Simulation summary

Crystal; Space group; Case; Theory; Remark; Calculated band-gap energy [eV]; lab value
SrPbCuO3; C2/c; -; HSE06; doubtful: the cells may be in different spin or electronic states, so their differences needn't come from the stated change; 0.0; -
(110) AlNiS2 surface; I-42d; 5.5 Å slab; r²SCAN; doubtful: so small a gap may close between the k-points; 0.0; -
zinc telluride; P6_422; -; HISS; -; 1.7; ZnTe (F-43m): band gap = 2.26 eV (bulk)
(100) NaCsTe surface; P4/nmm; 13.1 Å slab; HISS; -; 2.7; -
Ca3Ba3AsP5; R3; -; r²SCAN; -; 0.5; -
CoRh2; P-3m1; -; PBEsol+DMFT; -; 0.0; -
Pb7Ge5O16; Pm; -; mBEEF; -; 0.5; -
La7Bi3N2; Cmmm; (100) surface, 7.7 Å film; HSE06; -; 0.0; -